We ran HSE06 on r2SCAN geometries on a Zn atom (bonded to 4 O; 3.37 Å from the defect) at interstitial H (charge +1; as a hydroxyl; nearest metals Zn at 2.3 Å, Ga at 2.4 Å, Zn at 2.8 Å, Zn at 2.9 Å and Zn at 3.1 Å) in low-density a-InGaZnO$_4$ (ρ = 5.53 g/cm³) (remark: such values missed their lab check; a learned potential made the glass) and found that its quadrupole coupling C_Q of ⁶⁷Zn is 46.0 MHz.